DFT results

| crystal | system | functional | remark | result |
|---|---|---|---|---|
| B in-diffusion at Sc-terminated ScSi(010) | axes c < a < b, 1.7 B atoms/nm², from its most stable site up to 2.15 Å deep to that 2.15 to 4.3 Å deep | BEEF-vdW on rescaled rev-vdW-DF2 geometries | not checked against measurements; run without spin, though it may be magnetic; metastable, as a structure with a displaced host atom lies over 1 eV lower; the saddle leads to a state with a displaced host atom; not the effective barrier, as the route passes a lower minimum that would trap the atom | ETS − EIS without zero-point energy 0.75 eV |
| initially bare W(110), then modified (added H: 1.2 per nm²) | recoil ejection of W from the surface, kick along the outward normal to the W atom, which has 10 W-W and 1 W-H bonds to the surface and lies 1.10 Å below the highest atom, 0.85 nm² cell at 0 K, one trajectory after a recoil of 11.1 eV | r2SCAN molecular dynamics | - | peak retarding force on the recoiling tungsten atom 3.88 eV/Å; upward displacement of the W atom at maximum force 1.62 Å; outgoing angle θ_out measured from the normal as the W gets clear of the surface 12 deg; in-plane Ek of the W recoil as it escapes the surface 0.03 eV; lattice kinetic energy as the departing W atom clears the slab 0.29 eV; maximum atomic displacement in the slab as the W atom clears the surface 0.37 Å |
| Si0.5Ge0.5(100)-(2×1):Cl with one Cl per dimer atom | surface Si atom (bonded to Cl, Si and Ge, and to 2 F of the adsorbate; 1.7 Å below the adsorbate-free surface's top heavy atom) beside reacted XeF2 (split into Xe (with no bond to the surface), F (on Ge and Si) and F (on Si)), coverage 0.82 per nm² | HSE06 ΔSCF on r2SCAN+rVV10 geometries | its lab check passed, but had no case like this; one random arrangement of the alloy; other products may be lower | Si 2p3/2 binding energy (referenced to the vacuum level of the adsorbate-free surface, calibrated to one measured line) 107.81 eV; ΔEB(Si 2p3/2) relative to the substrate line 2.37 eV |
| fully oxygen-covered TiN(111), with the O adatoms extending the N sublattice and a third of them carrying H | C atom (in C2H6Al; bonded to 3 H and Al; C-Al 1.95 Å) of the adsorbed product of the step O-H* + AlMe3 → O-AlMe2* + CH4, coverage 1.08 per nm² | PBEsol ΔSCF on r2SCAN+rVV10 geometries | its lab check passed, but had no case like this; an idealized termination; the product may have lower forms; the hole is probably overscreened in this small cell | C 1s BE (vs. EF, one-point calibration to experiment) 283.44 eV |